{"compound": "cubic perovskite potassium zinc fluoride", "system": "point defect Cu_Zn, 1 out of 8", "method": "PBE", "total spin magnetic moment of the cell [μB]": 1, "maximum spin magnetic moment on a single atom [μB]": 0.706}
{"compound": "zinc-blende HfC", "space_group": "F-43m", "system": "neutral Hf interstitial, 32-atom cell, Hf-rich", "method": "PBE", "remark": "doubtful: it includes the strain energy of another functional's geometry", "E_f [eV]": 3.3}
{"compound": "KNa₃Ga₆", "space_group": "I4mm", "method": "LDA", "ΔEf [eV atom⁻¹]": -0.1}
{"compound": "ScSbSeTe₂", "space_group": "R3m", "method": "rVV10", "remark": "without LO-TO splitting", "highest optical phonon frequency at Γ [cm-1]": 231}